Simulation summary

According to PBEsol, the AgY4La(101) surface (P4/mmm, #123) (10.4 Å thick) has a surface energy of 1.1 J m-2.
According to vdW-DF-C09, the Al2C(11-20) surface (P63/mmc, #194) (9.3 Å thick) has a surface energy of 2.0 J m-2.
According to HSE06, the FeYB(101) surface (P4/nmm, #129) (12.7 Å thick) (remark: doubtful: it includes the strain energy of another functional's geometry) has a surface energy of 1.8 J m-2.
According to Stillinger-Weber (force field), the (010) surface of CdHg2Te3 (Cc) (6.9 Å film) has a surface energy of 0.5 J m-2.
According to HSE06, the Al2Cu4Y(101) surface (I4/mmm, #139) (7.9 Å thick) (remark: doubtful: it includes the strain energy of another functional's geometry) has a surface energy of 1.5 J m-2.
At the MACE-MPA-0 (machine-learned potential) level, the Al3Ru6Nb2Ti(001) surface (Immm, #71) (12.9 Å thick) shows a surface energy of 2.4 J m-2.
At the EAM (force field) level, the (110) surface of Pt5Cu (P4/mmm) (5.8 Å film) shows a surface energy of 2.3 J m-2.
At the HSE06 level, the WVNb2(110) surface (Fm-3m, #225) (4.5 Å thick) (remark: doubtful: it includes the strain energy of another functional's geometry) shows a surface energy of 2.7 J m-2.
At the rVV10 level, the (11-20) surface of NaGeBiTe3 (P3m1) (10.8 Å film) (remark: doubtful: it includes the strain energy of another functional's geometry) shows a surface energy of 0.5 J m-2.
At the WC level, the Au4ScCa(101) surface (P4/mmm, #123) (13.3 Å thick) (remark: doubtful: it includes the strain energy of another functional's geometry) shows a surface energy of 1.5 J m-2.
At the HSE06 level, the AuCs3Ge4(100) surface (Pmmn, #59) (10.7 Å thick) shows a surface energy of 0.3 J m-2.
According to rMS-RPBEl, the (100) surface of WVO4 (P-421m) (9.4 Å film) (remark: doubtful: it includes the strain energy of another functional's geometry) has a surface energy of 0.8 J m-2.
At the rev-vdW-DF2 level, the (010) surface of Pd6AuSb2 (C2/m) (4.1 Å film) (remark: doubtful: it includes the strain energy of another functional's geometry) shows a surface energy of 1.2 J m-2.
According to PBEsol, the AlSb(010) surface (Cm, #8) (8.0 Å thick) has a surface energy of 0.3 J m-2.
According to HSE06, the Hg2U(11-20) surface (P6/mmm, #191) (7.6 Å thick) (remark: doubtful: it includes the strain energy of another functional's geometry) has a surface energy of 0.9 J m-2.
According to PBEsol, the Al3CuSc2YGe2(010) surface (Amm2, #38) (11.8 Å thick) has a surface energy of 1.3 J m-2.
At the LDA level, the Ni4YAs2(001) surface (P42/mnm, #136) (5.6 Å thick) (remark: doubtful: it includes the strain energy of another functional's geometry) shows a surface energy of 1.9 J m-2.
At the PBEsol level, the (11-20) surface of KIrS2 (P-3m1) (11.0 Å film) shows a surface energy of 0.9 J m-2.
According to r2SCAN, the Ir3Ru(11-20) surface (R-3m, #166) (4.0 Å thick) has a surface energy of 3.0 J m-2.
At the r2SCAN level, the Rh2Ti2Y(100) surface (I4/mmm, #139) (6.3 Å thick) shows a surface energy of 1.8 J m-2.
At the LDA level, the AlPdZr2(110) surface (P4/mmm, #123) (6.4 Å thick) (remark: doubtful: it includes the strain energy of another functional's geometry) shows a surface energy of 1.9 J m-2.
At the SevenNet-l3i5 (machine-learned potential) level, the TiWO4(100) surface (P21212, #18) (7.0 Å thick) shows a surface energy of 1.2 J m-2.
According to PBEsol+SOC, the IrBaSbO6(11-20) surface (P312, #149) (8.0 Å thick) (remark: doubtful: it includes the strain energy of another functional's geometry) has a surface energy of 0.9 J m-2.
According to PBEsol, the ZnCdMgTe3(010) surface (Imm2, #44) (8.9 Å thick) has a surface energy of 0.3 J m-2.
According to HSE06, the (101) surface of TaMo3 (P4/nmm) (9.2 Å film) (remark: doubtful: it includes the strain energy of another functional's geometry) has a surface energy of 3.7 J m-2.
At the SevenNet-l3i5 (machine-learned potential) level, the (11-20) surface of HfTi2C2 (R-3m) (7.9 Å film) shows a surface energy of 2.7 J m-2.
According to LDA, the CoY3Te(110) surface (P21/m, #11) (10.4 Å thick) (remark: doubtful: it includes the strain energy of another functional's geometry) has a surface energy of 1.3 J m-2.
According to r2SCAN, the Sn6Ni4Ca(001) surface (I-42m, #121) (9.4 Å thick) has a surface energy of 0.5 J m-2.
At the PET-OMat-S (machine-learned potential) level, the Ni4CoFe(110) surface (Pmm2, #25) (6.0 Å thick) shows a surface energy of 2.1 J m-2.
At the HSE06 level, the Cu7Pd2(11-20) surface (P-31m, #162) (6.8 Å thick) (remark: doubtful: it includes the strain energy of another functional's geometry) shows a surface energy of 1.5 J m-2.
According to HSE06, the AlPt5(110) surface (P4/mmm, #123) (3.9 Å thick) (remark: doubtful: it includes the strain energy of another functional's geometry) has a surface energy of 1.9 J m-2.
According to HSE06, the Rb2Cs2OAt2(100) surface (I4/mmm, #139) (8.5 Å thick) has a surface energy of 0.1 J m-2.